Computed values

In2ZnCu2Se5 [Cm, #8] by HSE06 -> enthalpy of formation -0.64 eV per atom
GaZn3LuO6 [R3m, #160] by HSE06 -> enthalpy of formation -2.11 eV per atom
TmLa2Si2 [P4/mbm, #127] by r2SCAN+rVV10 -> enthalpy of formation -0.78 eV per atom
ordered PdIn0.5Ga0.5 [P63/mmc, #194] by r2SCAN -> enthalpy of formation -0.60 eV per atom
AgLi2 [P6/mmm, #191] by r2SCAN+rVV10 -> enthalpy of formation -0.10 eV per atom
NaAlPH [P3m1] by r2SCAN+rVV10 -> enthalpy of formation -0.56 eV per atom
In11S16 [P-4m2, #115] by r2SCAN+rVV10 -> enthalpy of formation -0.75 eV per atom
SrGe2 [P-3m1] by rev-vdW-DF2 -> enthalpy of formation -0.56 eV per atom
Sm2Dy3Ga4 [P21/c] by r2SCAN -> enthalpy of formation -0.69 eV per atom
ZrSc2N2 [Immm, #71] by r2SCAN -> enthalpy of formation -1.68 eV per atom
OsNiF6 [R-3, #148] by r2SCAN -> enthalpy of formation -2.00 eV per atom
SnGa3Sr2 [Fmmm, #69] by r2SCAN -> enthalpy of formation -0.63 eV per atom
CsLi2BS3 [Pnma] by r2SCAN+rVV10 -> enthalpy of formation -1.25 eV per atom
SnAgTb [P63mc, #186] by r2SCAN -> enthalpy of formation -0.68 eV per atom
MnAgO2 [C2/m, #12] by r2SCAN+U -> enthalpy of formation -1.40 eV per atom
scheelite-type WBaO4 by r2SCAN0 -> enthalpy of formation -2.83 eV per atom; vs measured: formation enthalpy = -407 kcal/mol (298 K)